orthorhombic O3 Pb1 Ti1 (space group Amm2, no. 38) was studied in DD-r²SCANH, where its calculated E$_{gap}$ equals 3.21 eV.
orthorhombic As1 B2 Sb1 (space group Aem2, no. 39) was studied in MACE-MPA-0 (machine-learned potential), where its atomic volume equals 16.0 Å³ per atom.
Within PBEsol, TiIrSi (space group Pnma) (at 10 GPa) is found to have an average DOS within approximately ±0.4 eV of the Fermi level of 0.618 states/eV per atom.
monoclinic Cd1 Pb1 S1 Se1 (space group P2/m, no. 10) was studied in HSE06, where its calculated E$_{gap}$ equals 0.00 eV.
Zr6CuBi2 (space group P-62m) was studied in WC, where its calculated E$_{gap}$ equals 0.00 eV.
Within HSE06, tetragonal Ag1 Au4 Sn3 Sr2 (space group P$\bar{4}$m2, no. 115) (under biaxial strain of -1% in the (001) plane) is found to have a calculated E$_{gap}$ of 0.00 eV.
Within M06-SX, Zr3ReAl3Si2 (space group P-62m) (+3% uniaxial strain along [0001]) is found to have a calculated E$_{gap}$ of 0.00 eV.
Within PBEsol, orthorhombic Bi1 Ca1 Cu1 (space group Pnma, no. 62) is found to have a G$_{Hill}$ of 30.78 GPa, a VRH Young's modulus of 77.85 GPa, a total energy with respect to the P63/mmc structure of -1.53 meV atom⁻¹, a VRH Poisson's ratio of 0.265, a longitudinal wave speed c$_{L}$ in a polycrystal of 3.579 km/s and a polycrystalline transverse sound velocity of 2.024 km/s.
orthorhombic In1 Pd1 (space group Cmcm, no. 63) was studied in PBEsol, where its bulk modulus K equals 107 GPa.
Mg3Cd2ZnSe6 (space group P3m1) was studied in PBEsol, where its calculated density equals 4.412 g/cm3, its mean nearest-neighbour (NN) spacing equals 2.555 Å, its a equals 4.204 Å, its c-axis length equals 20.58 Å and its mean Se-site bond distance (CN = 4) equals 2.575 Å.
tetragonal Ag1 Fe1 Pt2 (space group P4/mmm, no. 123) was studied in PBEsol+SOC, where its average DOS within approximately ±0.2 eV of the Fermi level equals 0.681 states/eV per atom, its highest spin moment of any atom equals 2.877 μ_B and its highest atom-resolved orbital moment m$_{L}$ in absolute value equals 0.056 μ_B.
Within r²SCAN, orthorhombic ordered Sn$_{0.25}$Ge$_{0.125}$Si$_{0.625}$ (space group Amm2, no. 38) is found to have a formation energy per atom of 0.13 eV atom⁻¹.
MnFeGe2 (space group P4/mmm) was studied in LDA, where its average DOS within approximately ±0.2 eV of the Fermi level equals 0.855 states/eV per atom, its average electron speed at the Fermi level equals 2.842 10⁵ m/s, its degree of spin polarisation around E$_{F}$ equals -36.78 % and its highest spin moment of any atom equals 0.665 μ_B.
Within r²SCAN+D3(BJ)-ATM+SOC, monoclinic Cu1 Ir1 S4 (space group P2/m, no. 10) is found to have a formation energy per atom of -0.42 eV atom⁻¹.
Within r²SCAN, orthorhombic Pd1 Pt2 Ta1 (space group Pmmn, no. 59) is found to have an optical reflectance for 589 nm light of 53.90 %, an optical constant n at 589 nm of 4.458, an extinction coefficient at 589 nm of 2.982, an optical constant n at 193 nm of 1.252 and an extinction coefficient at 193 nm of 2.270.
tetragonal Cs2 F5 Nb1 O1 Rb1 (space group I4mm, no. 107) was studied in PBEsol (remark: doubtful: a missing or small moment may come from starting with too little spin, or none), where its formation energy per atom equals -2.80 eV atom⁻¹.